First-principles data

Crystal; Symmetry; Method; Cell volume per atom [A^3/atom]
VPt3SSe7; P3m1; PBE+D3(BJ); 19.7